We ran r2SCAN on ordered Mg0.5Zn0.5O (space group Pmc2_1, No. 26) (absolute temperature 600 K) and found that its κ_ph ∥ a is 17 W/(m·K), its κ_L along b is 12 W/(m·K) and its c-axis phonon thermal conductivity k_ph is 14 W/(m·K).
When Al2ZnS4 (space group I-4, No. 82) (absolute temperature 300 K) is calculated with r2SCAN, the κ_ph ∥ a is 14 W/(m·K), the κ_L along b is 14 W/(m·K) and the c-axis phonon thermal conductivity k_ph is 15 W/(m·K).
When Al3CuP2Se2 (space group P-4m2, No. 115) (absolute temperature 600 K) is calculated with r2SCAN, the κ_ph ∥ a is 5.0 W/(m·K), the κ_L along b is 5.0 W/(m·K) and the c-axis phonon thermal conductivity k_ph is 2.1 W/(m·K).
When Ca3Sc2Se6O18 (space group R-3c, No. 167) (absolute temperature 300 K) is calculated with r2SCAN, the κ_ph ∥ a is 1.8 W/(m·K), the κ_L along b is 1.8 W/(m·K) and the c-axis phonon thermal conductivity k_ph is 1.2 W/(m·K).
We ran r2SCAN+U on NbCrBiO6 (space group Cmm2, No. 35) (absolute temperature 600 K) and found that its κ_ph ∥ a is 2.3 W/(m·K), its κ_L along b is 2.2 W/(m·K) and its c-axis phonon thermal conductivity k_ph is 2.5 W/(m·K).
When CdGeAsP (space group I2_12_12_1, No. 24) (absolute temperature 600 K) is calculated with r2SCAN, the lattice contribution to the thermal conductivity is 3.7 W/(m·K), the κ_L (isotopically pure) is 3.7 W/(m·K), the phonon thermal conductivity κ_ph in grains of size 100 nm is 1.9 W/(m·K), the thermal diffusivity of the lattice is 2.2 mm²/s, the constant-volume heat capacity is 1.70 MJ/(m³ K) and the heat-capacity-weighted anharmonic linewidth-to-frequency ratio in percent is 2.4.
We ran r2SCAN on HfGeO4 (space group I4_1/amd, No. 141) (absolute temperature 600 K) and found that its lattice contribution to the thermal conductivity is 6.3 W/(m·K), its κ_L (isotopically pure) is 6.4 W/(m·K), its phonon thermal conductivity κ_ph in grains of size 100 nm is 4.8 W/(m·K), its thermal diffusivity of the lattice is 2.0 mm²/s, its constant-volume heat capacity is 3.23 MJ/(m³ K) and its heat-capacity-weighted anharmonic linewidth-to-frequency ratio in percent is 3.0.
When Al2Te5 (space group C2/m, No. 12) (absolute temperature 600 K) is calculated with r2SCAN+rVV10, the lattice contribution to the thermal conductivity is 1.5 W/(m·K), the κ_L (isotopically pure) is 1.5 W/(m·K), the phonon thermal conductivity κ_ph in grains of size 100 nm is 1.2 W/(m·K), the thermal diffusivity of the lattice is 1.2 mm²/s, the constant-volume heat capacity is 1.26 MJ/(m³ K) and the heat-capacity-weighted anharmonic linewidth-to-frequency ratio in percent is 4.5.
When SrCaO2 (space group R-3m) (at 300 K) is calculated with r2SCAN, the κ_ph ∥ a is 8.6 W/(m·K), the κ_L along b is 8.6 W/(m·K) and the c-axis phonon thermal conductivity k_ph is 8.4 W/(m·K).
We ran r2SCAN on Mn3CrS6 (space group R-3) (at 300 K) (remark: metallic, and in good metals electrons carry most of the heat; the lattice part leaves out scattering by electrons, so may be too high) and found that its κ_ph ∥ a is 2.5 W/(m·K), its κ_L along b is 2.5 W/(m·K) and its c-axis phonon thermal conductivity k_ph is 2.3 W/(m·K).
When Ca3P2 (space group C2/m, No. 12) (absolute temperature 600 K) is calculated with r2SCAN+rVV10, the κ_ph ∥ a is 1.5 W/(m·K), the κ_L along b is 1.5 W/(m·K) and the c-axis phonon thermal conductivity k_ph is 1.5 W/(m·K).
We ran r2SCAN+rVV10 on InMnAgTe3 (space group Cm, No. 8) (absolute temperature 300 K) and found that its lattice contribution to the thermal conductivity is 1.8 W/(m·K), its κ_L (isotopically pure) is 1.8 W/(m·K), its phonon thermal conductivity κ_ph in grains of size 100 nm is 1.1 W/(m·K), its thermal diffusivity of the lattice is 1.4 mm²/s, its constant-volume heat capacity is 1.24 MJ/(m³ K) and its heat-capacity-weighted anharmonic linewidth-to-frequency ratio in percent is 3.2.
We ran r2SCAN on NaBa3BiO6 (space group R-3c) (at 300 K) and found that its lattice contribution to the thermal conductivity is 3.2 W/(m·K), its κ_L (isotopically pure) is 3.2 W/(m·K), its phonon thermal conductivity κ_ph in grains of size 100 nm is 2.3 W/(m·K), its thermal diffusivity of the lattice is 1.5 mm²/s, its constant-volume heat capacity is 2.09 MJ/(m³ K) and its heat-capacity-weighted anharmonic linewidth-to-frequency ratio in percent is 2.8.
We ran r2SCAN+rVV10 on K2SrCeSe4 (space group P2/m) (at 300 K) and found that its lattice contribution to the thermal conductivity is 3.3 W/(m·K), its κ_L (isotopically pure) is 3.3 W/(m·K), its phonon thermal conductivity κ_ph in grains of size 100 nm is 2.6 W/(m·K), its thermal diffusivity of the lattice is 2.5 mm²/s, its constant-volume heat capacity is 1.30 MJ/(m³ K) and its heat-capacity-weighted anharmonic linewidth-to-frequency ratio in percent is 1.3.
When CrMgF4 (space group C2/c, No. 15) (absolute temperature 600 K) is calculated with r2SCAN+U, the lattice contribution to the thermal conductivity is 2.4 W/(m·K), the κ_L (isotopically pure) is 2.4 W/(m·K), the phonon thermal conductivity κ_ph in grains of size 100 nm is 2.2 W/(m·K), the thermal diffusivity of the lattice is 0.73 mm²/s, the constant-volume heat capacity is 3.33 MJ/(m³ K) and the heat-capacity-weighted anharmonic linewidth-to-frequency ratio in percent is 6.0.
When gadolinite (FeBe2Y2Si2O10) (absolute temperature 300 K) is calculated with r2SCAN+U, the lattice contribution to the thermal conductivity is 6.2 W/(m·K), the κ_L (isotopically pure) is 6.2 W/(m·K), the phonon thermal conductivity κ_ph in grains of size 100 nm is 4.3 W/(m·K), the thermal diffusivity of the lattice is 2.4 mm²/s, the constant-volume heat capacity is 2.61 MJ/(m³ K) and the heat-capacity-weighted anharmonic linewidth-to-frequency ratio in percent is 1.5.